Calculated properties

ordered GaTe0.25Se0.75 (space group P3m1), V(Te)⁰ defect, 32-atom supercell, elemental reference states by PBE+D3(BJ) -> E_f 1.92 eV
CdHgSTe (space group P3m1), (11-20) surface, 6.6 Å film by r²SCAN+D3(BJ) -> electron affinity χ 4.10 eV
In2GaAs3 (space group I-4m2), (100) surface, d_slab = 4.2 Å by PW91 -> ionization potential (IP) 5.07 eV
Cd3Zn2S3Se2 (space group Cm), Sb substituting for S (next to 1 Cd and 3 Zn), 1 in 9 by MACE-MPA-0 (machine-learned potential) -> energy of substitution 2.01 eV
ordered PbS0.5Te0.5 (space group R-3m) by MACE-MPA-0 (machine-learned potential) -> formation energy -0.47 eV atom⁻¹
HfTaMoSi6 (space group P2), W(Ta) defect, 1 out of 4 by PBEsol -> density of states within about 0.4 eV of the Fermi energy 0.285 states/eV per atom
Na3CaLuSe4 (space group P-43m), neutral Na-on-Ca antisite, 36-atom cell by r2SCAN -> calculated maximum bandgap in the neighbourhood of the Fermi energy 2.991 eV, calculated energy gap between occupied and unoccupied states 0.000 eV
cesium triiodide (space group Pnma), (001) surface, d_slab = 10.1 Å by PBEsol -> ionization potential (IP) 5.92 eV
ordered NbTe0.75S0.25Se, ultrathin sheet by PBE (remark: doubtful) -> work function 4.94 eV
ordered GaIn0.5Al0.5O3 (space group Cm) by r2SCAN (remark: doubtful: it includes the strain energy of another functional's geometry) -> formation energy -2.26 eV atom⁻¹
CaLi2 (space group I4/mmm), (100) surface, d_slab = 17.1 Å by PW91 -> work function 2.82 eV
In4Ga2Se3S3 (space group Cm) by PET-OMat-S+D3(BJ) (machine-learned potential) -> formation energy -0.52 eV atom⁻¹
3R-WS2 (space group R3m), sheet, 3 layers by PBE -> calculated direct band gap 1.759 eV [experiment: bulk WS2 (3R, R3m): smallest direct gap 2.06 eV (77 K, A exciton transition energy, exciton binding not added)]
GeC3 (space group P-4m2) by PET-OMat-S (machine-learned potential) -> average volume per atom 8.7 Å³/atom
Li3PSeS3 (space group Cm) by LDA -> a-axis length 7.855 Å, length of lattice vector b 7.850 Å, c-axis length 6.265 Å
Sb4Se3Te3, Cl substituting for Te (site 3 of 3) in a sheet, 1 in 6 by PBEsol+D3 (remark: doubtful) -> work function 4.43 eV